DFT results

appearance of O⁺ from gaseous MoOF₂ under electron impact (co-products: MoF₂ + 2 e⁻) by ωB97M-V//ωB97X-D3(BJ) (remark: not checked against measurements) => thermodynamic threshold energy at 0 K 20.43 eV
gas-phase dissociation SiF3(SMe)⁻ (in loosely held pieces) → SiF3 + SMe⁻ by ωB97M-V//ωB97X-D3(BJ) (remark: not checked against measurements) => dissociation energy (T = 0 K) 2.94 eV
amorphous SiO₂ containing one OH for every six silicon atoms (simulated as Si₃₆O₇₅H₆), reaction Si-O + H2 → Si-H + H-O of one molecule with one Si-O bond, lowest value found among bonds of this type by PBE0-D3(BJ) on r²SCAN+rVV10 geometries (remark: the same calculation in r2SCAN+rVV10 missed its lab check on reaction energies; the glass is a bond-switching model) => ΔE_rxn (vs. free molecule + empty glass, negative = favourable) 0.51 eV
gas-phase reaction NbCl5 + H2O → NbCl4(OH) + HCl by CCSD(T)//PBE0-D3(BJ) (remark: not checked against measurements; the barrier from the reactants' complex may be much higher) => single-step enthalpy barrier at 298 K from separated reactants 14.3 kJ/mol
SiF2 adsorbed on β-Si3N4(0001) with 6.0 NH2 and 6.0 NH per nm², coverage 0.67 per nm², intact by RPBE-D3//r²SCAN+rVV10 (remark: not checked against measurements; at best metastable, as a reacted form is lower in r2SCAN+rVV10) => energy of adsorption, negative when adsorption is favorable -1.12 eV
atomic H on B-precovered Rh(111) (23.5 B/nm²), cell cross-section 1.57 nm^2 by rev-vdW-DF2 (remark: the layer has a lower arrangement that the search missed; the search may have missed a lower arrangement of the layer) => closest H(ads)–B(surf) contact 1.20 Å
clean Cu(111) surface, reaction Ru(chd)(CO)3 → RuC8H7O2* + H* + CO* (in which further bonds part too; Ru(chd)(CO)3 = tricarbonyl(1,3-cyclohexadiene)ruthenium), surface cell area 0.88 nm², p = 10 Pa by transition-state theory on optB88-vdW//r²SCAN+rVV10 (remark: r2SCAN+rVV10 missed its lab check on sticking probabilities; a lower, reacted state exists; assumes that the H is carried off; other bonds change too; with estimated vibrations) => lg(r_net / s⁻¹) per site, competing pathways excluded, T = 150 °C -7.6, lg(r_net / s⁻¹) per site, competing pathways excluded, T = 250 °C -6.2, lg(r_net / s⁻¹) per site, competing pathways excluded, T = 350 °C -5.2, lg(r_net / s⁻¹) per site, competing pathways excluded, T = 450 °C -4.4
amorphous mixed oxide of indium, gallium and zinc in the atomic proportions 4:2:3, Ga atom (bonded to 5 O at 1.86 to 2.07 Å), defect-free, melt-quenched sample 2 by DFT-r2SCAN (remark: such values missed their lab check; a learned potential made the glass) => C_Q(⁷¹Ga) -10.7 MHz, quadrupolar asymmetry 0.80
the reaction Ti(CH3)Cl3(g) + 2 SiH3CH3(g) → TiSi2(s) + 3 CH4(g) + 3 HCl(g) by optB88-vdW//rev-vdW-DF2 (remark: this method missed its lab check, putting depositions too far uphill) => ZPE-uncorrected reaction energy (electronic energies only) 1.00 eV, free energy change of the reaction at 200 °C, 1 bar of each gas -0.29 eV, free energy change of the reaction at 300 °C, 1 bar of each gas -0.58 eV, free energy change of the reaction at 400 °C, 1 bar of each gas -0.87 eV
Ru (#194), atomic N adsorbate on the (0001)-oriented surface, unreconstructed vicinal (011̄9) surface with alternating A and B steps, mean terrace width 10.5 Å, N in an hcp site at the close-packed B step (triangular microfacet), bound to 2 terrace and 1 step-foot Ru atoms, one N per 8.1 Å of step length by RPBE on rescaled PBEsol geometries (remark: not checked against measurements) => energy relative to the most stable terrace site 0.50 eV
gaseous SnI4, name: tin tetraiodide by ωB97M-V without VV10//ωB97X-D3(BJ) (remark: not checked against measurements) => mean static electronic polarisability 27.3 Å³
isolated TiO₂(001) slab of 5 cation layers cleaved from bulk anatase (I41/amd), before adsorption by HSE06 on r²SCAN+rVV10 geometries (remark: not checked against measurements) => γ_surf (mean of both faces) 1.09 J/m^2, absolute vacuum-level difference between the two surfaces 0.00 eV
rock-salt LuS (Fm-3m) by r²SCAN with spin–orbit coupling (remark: not checked against measurements) => Sharvin conductance per unit area through the (001) plane 0.724 ×10¹⁵ S/m², Sharvin conductance per unit area through the (110) plane 0.801 ×10¹⁵ S/m², Sharvin conductance per unit area through the (111) plane 0.832 ×10¹⁵ S/m², average Sharvin conductance per unit area over all plane orientations 0.790 ×10¹⁵ S/m²
wurtzite GaN (#186), nitrogen-nitrogen pair (Nᵢ–Nᵢ), charge +2, Cs symmetry, atom: the other of the defect's two N, with 2 N and 1 Ga as neighbours by DFT-r2SCAN (remark: the defect has a further local mode, which wasn't calculated) => highest single-atom vibrational wavenumber with all other atoms frozen 1156 cm-1, ν̃_E (intermediate-stiffness axis, all other atoms fixed) 997 cm-1, ν̃_E (softest axis, all other atoms fixed) 412 cm-1
otherwise H-terminated 1 ML Si on Ge(001)-(2×1), reaction Cl* + H* → HCl(g) (recombinative desorption) at neighbouring atoms of two dimers in one row (Si-Cl and Si-H), periodic surface cell, 2.56 nm² by rev-vdW-DF2//r²SCAN+rVV10 (remark: r2SCAN+rVV10 missed its lab check on barriers; a state with two lone dangling bonds may have a lower, spin-polarized form; the saddle may be that of another motion) => forward activation energy 2.63 eV, reverse reaction barrier relative to the adsorbed product state 0.00 eV, ΔE‡_overall, largest rise from any state to a subsequent one, desorption step included 3.04 eV
the reaction TaCl5* + AlH2* → TaCl4* + AlH2Cl* on Al-terminated Al3Ta(110) by optB88-vdW//rev-vdW-DF2 (remark: the same calculation in rev-vdW-DF2 missed its lab check) => ΔE‡ from the separately adsorbed reactants 0.08 eV
the gas-phase dissociative ionization e⁻ + Ru(dmbd)(CO)2 → Ru(CO)2⁺ + dmbd + 2 e⁻, dmbd: 2,3-dimethylbutadiene by PBE0-D3(BJ)//ωB97X-D3(BJ) (remark: not checked against measurements) => thermodynamic threshold energy at 0 K 10.24 eV
Al₃Sc (#221), tungsten on the aluminum sublattice at an SISF on (111), R = 1/3[1̄1̄2] by PBEsol on r²SCAN geometries (remark: not checked against measurements) => segregation energy at the site closest to the fault plane (negative = bound) -0.208 eV
a single Cl adatom on bare TiN(111), ending in Ti by RPBE (remark: the same calculation in r2SCAN+rVV10 missed its lab check on barriers; the program warned about an electronic state; the slab's magnetism may be an artefact) => lowest-barrier direction's hop activation energy 0.251 eV
ScAl7N8 (Cm), interstitial Fe, an ordered alloy, with the pure elements as reservoirs by DFT-HSE06 (remark: a lower state may be missing; a hybrid suits this metal reservoir poorly; not checked against measurements) => formation energy (EF = Eg/2) 3.97 eV, stable charge state q at midgap EF 1 e, E_f(q = +3, EF = E_VBM) -1.82 eV, E_f(q = +2, EF = E_VBM) -1.03 eV, E_f(q = +1, EF = E_VBM) 1.29 eV, E_f(q = 0, EF = E_VBM) 5.49 eV
bixbyite In₂O₃, vacant indium site (VIn), charge 0, spin 1/2, on the In site with 6 O at a mean 2.19 Å, about C2 symmetry, nucleus: In with 6 O at 2.10 to 2.31 Å, 4.47 Å from the atom with the most spin, mean of 2 alike by DD-PBE0 on HSE06 geometries => indium-115 quadrupole coupling constant eQV_zz/h 183 MHz, net spin within the atom's Voronoi cell 0.000 electrons
amorphous InGaZnO4 (cooled at 270 K/ps), O atom (bonded to 2 In, 1 Ga and 1 Zn; 2.61 Å from the defect) at an O vacancy holding two H (charge 0; as two H on metals; the missing O was bonded to 2 Ga and 1 Zn; nearest metals Zn at 1.8 Å, Ga at 2.0 Å, Ga at 2.2 Å, In at 3.6 Å and Zn at 3.7 Å) by HSE06 on r²SCAN geometries (remark: such values missed their lab check; a learned potential made the glass; includes a lasting rearrangement of the glass) => electric quadrupole coupling constant C_Q of the O-17 nucleus 2.69 MHz
first intermediate in the aqueous cleavage of the Sn-O bond of Sn(OH)3-OZn(OH)(H2O)2 (a cluster model of an oxide of In, Ga, Zn or Sn, such as IGZO or ITO) by HF, 3 further explicit waters, etchant at 1 mol/L, a path on which the metal first binds the new group; at this point: with the bond whole and a new group other than water on the metal by ωB97M-V/SMD//B3LYP-D4 => Sn(central)–O(leaving) Wiberg index 0.43, intrinsic atomic orbital (IAO) charge on the Sn center 1.96 e, q_IAO(leaving O) -0.99 e, Wiberg bond index of the newly formed Sn–F bond 0.42
amorphous In-Zn oxide (In:Zn = 1:5), O atom (bonded to 1 In and 3 Zn; 3.11 Å from the defect) at an O vacancy holding one H (charge +1; as H on metal; the missing O was bonded to 1 In and 3 Zn; nearest metals Zn at 1.9 Å, Zn at 2.0 Å, In at 2.4 Å, Zn at 2.8 Å and Zn at 3.1 Å) by DFT-r2SCAN (remark: not checked against measurements; a learned potential made the glass; without the cell's charged background, about 0.2 eV higher per unit of positive charge; with the core hole its sign may differ) => ΔEB(O 1s, initial state) with respect to the pristine-film O average 0.53 eV, initial-state O 1s core-level shift (CLS) from the same atom's binding energy in the pristine structure 0.02 eV